formula & symmetry & case & functional & remark & lowest q = 0 optical phonon frequency ν$_{opt}$ (minus sign if imaginary) [cm^-1] \\
\hline
BaZnGe & P63/mmc & on the lattice of CaZnGe & r2SCAN & - & 45.46 \\
B1 strontia & - & +1.2% shear strain between [001] and [110] & PET-OMAD-S (machine-learned potential) & - & 194.7 \\
Cd2MnO3 & P63mc & - & r2SCAN & not the ground state & 28.71 \\
In$_{2}$Al$_{5}$N$_{4}$As$_{3}$ & Cm, No. 8 & on the lattice of In2Ga5N4As3 & PBEsol & - & 55.88 \\
InAlBi$_{2}$ & P$\bar{4}$m2, No. 115 & - & PBEsol+D3(BJ)-ATM+SOC & - & 16.45 \\
WPdNi4 & F-43m & - & EAM (force field) & - & 71.18 \\
lithium indium sulfide (LiInS$_{2}$) & P$\bar{4}$m2, No. 115 & - & r2SCAN & - & 99.73 \\
CdSrBiAsO$_{6}$ & R3, No. 146 & - & PET-MAD-S 1.6 (machine-learned potential) & - & 95.45 \\